solid Bi2(Et)4Te, molecules packed in space group P43212, Z(primitive) = 4; r²SCAN+rVV10//rev-vdW-DF2 (remark: the same calculation in rev-vdW-DF2 missed its lab check on differences between like compounds); energy of sublimation in the static-lattice approximation 139.5 kJ/mol; enthalpy of sublimation at 298 K 136.0 kJ/mol
one Si guest atom on free-standing monolayer h-BN with a double vacancy (two neighbouring atoms removed); r²SCAN+rVV10 (remark: r2SCAN+rVV10 missed the one such barrier measured; a trap on the path costs more to leave; only between two bound sites, not for getting free; leaving the opening costs more); permeation barrier across the sheet relative to the landing site 0.25 eV
the transition state of the gas-phase protolysis BBr2Cl + HCl → BBrCl2 + HBr, singlet path; ωB97X-D3(BJ); forming H–Br bond length 1.69 Å; Mayer bond order of the forming H-Br bond 0.48
a-InZnO (In:Zn = 1:1), In atom (with a share of the trapped electrons; neighbours O at 2.12, 2.19 and 2.29 Å; nearest metal Zn at 2.90 Å; 3.8 Å from the defect) at interstitial H (charge -1; as a hydroxyl; nearest metals Zn at 2.3 Å, Zn at 2.5 Å, In at 2.8 Å, Zn at 3.3 Å and In at 3.3 Å); r2SCAN meta-GGA (remark: such values missed their lab check, which had only other elements; a learned potential made the glass; it may ionize in a larger cell; metals trap two of the electrons, and in HSE06 such forms are almost never as stable as charge +1); ¹¹⁵In NMR quadrupolar coupling parameter C_Q 233 MHz; EFG asymmetry parameter η 0.72
adsorbate-free RuAl(110), ordered monolayer of the phosphonic acid C6H6F9O3P (R-PO(OH)2 → RPO3H* + ½ H2, R = 1H,1H,2H,2H-perfluorohexyl), grafting density 2.28 molecules/nm², 2 per simulation cell; rev-vdW-DF2 (remark: this kind of calculation missed its lab check; r2SCAN+rVV10's magnetism here may be an artefact; such tilts were far too large); mean θ_tilt (tail axis to surface normal) 65 degrees
rock-salt ZnO with 8.33% Y substitution and 4.17% compensating cation vacancies (both per cation site), zero stress, one Zn42Y4O48 special quasirandom structure (SQS); DFT-LDA (remark: the same calculation in r2SCAN+rVV10 missed its lab check); energy above the wurtzite phase 127.5 meV per formula unit
Ni3Si in Pm-3m, ordered fcc (L1_2), tensile axis ∥ [111], σ_ij = 0 except for the axial component; RPBE (remark: the same calculation in r2SCAN missed its lab check; in r2SCAN an instability sets in before the peak); tensile σ_ideal (first true-stress peak) 28.5 GPa
the reactant complex of the gas-phase ligand exchange Rh(CH3)2Cl + Al(CH3)3 → Rh(CH3)3 + Al(CH3)2Cl, singlet; PW6B95-D3(BJ)//ωB97X-D3(BJ) (remark: not checked against measurements); H_rel (298 K, separated reactants as zero) -112.7 kJ/mol
SiH4(ads) → SiH3(ads) + H(ads) on NbSi2(10-12) (Si termination, F precoverage 16.3 nm⁻²), lateral cell area: 1.53 nm²; r²SCAN+rVV10//rev-vdW-DF2 (remark: the same calculation in rev-vdW-DF2 missed its lab check on clean surfaces' barriers; the layer has a lower arrangement that the search missed; the surface itself rearranges; the layer rearranges into a higher form than its reference, and a lower one may exist; may include a further rebuilding of the surface; it binds differently on the clean surface); E_TS(covered) − E_TS(clean), both relative to the gas phase 2.21 eV
(100) surface of silicon, initially bare with p(2×2) buckled dimers, after addition of 13.5 fluorine atoms per square nanometer, one impact of a neutral 25 eV Cl atom, perpendicular incidence, aimed 0.1 Å off the highest Si atom, path 1.30 Å from F (0.8 Å above the top) and 1.50 Å from F (0.6 Å above the top), substrate at 0 K, at maximum force on the projectile; r²SCAN molecular dynamics (remark: one trajectory, not a mean); projectile force F_proj 46.9 eV/Å; d(projectile–nearest Si) 1.50 Å; depth of the incident particle beneath the highest host atom (negative when above) -1.41 Å; projectile kinetic energy 4.98 eV
β-Si3N4(0001) with 6.0 NH2 and 6.0 NH per nm², band of the Si-N stretch of NH2 bonded to Si (mixed with the rock of CH3 bonded to Si; one mode per cell) at the reacting site after the step N-H* + SiMe3Cl → N-SiMe3* + HCl, 1.5 nm² cell; r²SCAN+rVV10 (remark: such values missed their lab check in r2SCAN+rVV10; the product may have lower forms); harmonic wavenumber 852 cm^-1
amorphous InGaZnO4 (a-InGaZnO4), Zn atom (bonded to 4 O; 2.44 Å from the defect) at interstitial H (charge -1; as H on metal; nearest metals In at 1.8 Å, In at 2.2 Å, Zn at 2.4 Å, Ga at 3.1 Å and Ga at 3.3 Å); r2SCAN meta-GGA (remark: such values missed their lab check; a learned potential made the glass; usually not the lowest form at this charge; includes a lasting rearrangement of the glass); zinc-67 quadrupolar coupling C_Q -21.4 MHz; EFG asymmetry parameter η 0.43